First-principles data

With HSE06, we obtain for interstitial H near the interface of amorphous Al2O3 on β-Ga2O3(-201) (1.2 Å into the amorphous Al2O3 from interface 2, bonded to 1 O at charge +1, bonded to 1 Ga at charge -1) (remark: one site in one model; one charge is only metastable; this method missed its lab check; includes rebonding) a vertical level above valence band of β-Ga2O3 (charge 0 to +1) of 0.43 eV, an E_rel (q: 0 → +1, after the vertical transition) of 5.44 eV and a total mass-weighted displacement, +1/0 of 4.2 amu^½ Å.